Computed values

compound, symmetry, functional, result
orthorhombic Li2MgMnSc2O6, #70, r²SCAN+U, density 3.84 g/cm^3; decomposition energy (negative if stable) 22 meV per atom
hexagonal In2(CN2)3, #182, DFT (r2SCAN), density 3.76 g/cm^3; decomposition energy (negative if stable) 1 meV per atom; atomization energy per atom 5.16 eV per atom
monoclinic NbTe2Se2, #15, r²SCAN+rVV10, density 5.98 g/cm^3; decomposition energy (negative if stable) 117 meV per atom; atomization energy per atom 3.90 eV per atom; DOS(E_F) 0.28 per eV per atom
Ca2AlV2O9, P21/m, r²SCAN+U, density 3.36 g/cm^3; decomposition energy (negative if stable) 84 meV per atom
Ti6C2N, P42/mnm, DFT (r2SCAN), density 4.68 g/cm^3; decomposition energy (negative if stable) 6 meV per atom; atomization energy per atom 6.32 eV per atom; DOS(E_F) 0.57 per eV per atom
trigonal Y2HfN3, #164, DFT (r2SCAN), density 8.22 g/cm^3; decomposition energy (negative if stable) 10 meV per atom; atomization energy per atom 6.80 eV per atom; DOS(E_F) 0.18 per eV per atom
orthorhombic RuAl6, #63, DFT (r2SCAN), density 4.02 g/cm^3; decomposition energy (negative if stable) 0 meV per atom; atomization energy per atom 4.32 eV per atom; DOS(E_F) 0.27 per eV per atom
cubic Mn4Ir7Ge6, #229, DFT (r2SCAN), density 12.79 g/cm^3; decomposition energy (negative if stable) 41 meV per atom; atomization energy per atom 5.41 eV per atom; DOS(E_F) 0.32 per eV per atom